{"formula": "NbAs (niobium arsenide)", "sg": "I4_1md, #109", "case": "self-supporting film (orientation (001), thickness 1.77 nm), 12 atomic layers, unlike faces with the top one Nb-terminated, with 8.3 F atoms/nm² adsorbed in an ordered layer on the top face", "xc": "PBEsol on rescaled r2SCAN geometries", "remark": "not checked against measurements", "energy of adsorption per fluorine atom from 1/2 F2, negative when bound, neglecting zero-point vibrations [eV]": -4.55}
{"formula": "Mo", "sg": "Im-3m", "case": "free-standing 0.73 nm thick (111) film, 8 atomic layers, with 5.8 F atoms/nm² adsorbed in an ordered layer on the top face", "xc": "r2SCAN meta-GGA", "remark": "not checked against measurements", "energy of adsorption per fluorine atom from 1/2 F2, negative when bound, neglecting zero-point vibrations [eV]": -4.54}
{"formula": "NiAl", "sg": "Pm-3m", "case": "free-standing 1.07 nm thick (111) film, 13 atomic layers, both faces Al-terminated, with 7.1 F atoms/nm² adsorbed in an ordered layer on the top face", "xc": "RPBE on rescaled r2SCAN geometries", "remark": "not checked against measurements", "energy of adsorption per fluorine atom from 1/2 F2, negative when bound, neglecting zero-point vibrations [eV]": -4.13}
{"formula": "MoP (molybdenum phosphide)", "sg": "P-6m2, #187", "case": "self-supporting film (orientation (0001), thickness 1.75 nm), 11 atomic layers, both faces Mo-terminated, with 5.5 F atoms/nm² adsorbed in an ordered layer on the top face", "xc": "PBEsol on rescaled r2SCAN geometries", "remark": "not checked against measurements", "energy of adsorption per fluorine atom from 1/2 F2, negative when bound, neglecting zero-point vibrations [eV]": -4.07}
{"formula": "TiSi2 (titanium disilicide)", "sg": "Fddd, #70", "case": "self-supporting film (orientation (001), thickness 1.7 nm), with a the shortest axis and c the longest, 8 atomic layers, with 5.1 F atoms/nm² adsorbed in an ordered layer on the top face", "xc": "PBEsol on rescaled r2SCAN geometries", "remark": "not checked against measurements", "energy of adsorption per fluorine atom from 1/2 F2, negative when bound, neglecting zero-point vibrations [eV]": -4.44}
{"formula": "RuAl (ruthenium aluminide)", "sg": "Pm-3m, #221", "case": "self-supporting film (orientation (100), thickness 1.04 nm), 7 atomic layers, both faces Al-terminated, with 5.6 F atoms/nm² adsorbed in an ordered layer on the top face", "xc": "r2SCAN meta-GGA", "remark": "not checked against measurements", "energy of adsorption per fluorine atom from 1/2 F2, negative when bound, neglecting zero-point vibrations [eV]": -4.67}
{"formula": "CuAl2 (copper dialuminide)", "sg": "I4/mcm, #140", "case": "self-supporting film (orientation (110), thickness 1.84 nm), 17 atomic layers, both faces Al-terminated and cut 1.35 Å above the next Al layer, with 4.9 F atoms/nm² adsorbed in an ordered layer on the top face", "xc": "RPBE on rescaled r2SCAN geometries", "remark": "not checked against measurements", "energy of adsorption per fluorine atom from 1/2 F2, negative when bound, neglecting zero-point vibrations [eV]": -4.35}
{"formula": "WSi2 (tungsten disilicide)", "sg": "I4/mmm, #139", "case": "self-supporting film (orientation (110), thickness 0.68 nm), 3 atomic layers, with 5.6 F atoms/nm² adsorbed in an ordered layer on the top face", "xc": "r2SCAN meta-GGA", "remark": "not checked against measurements; magnetic here, unlike the bulk, perhaps spuriously", "energy of adsorption per fluorine atom from 1/2 F2, negative when bound, neglecting zero-point vibrations [eV]": -3.77}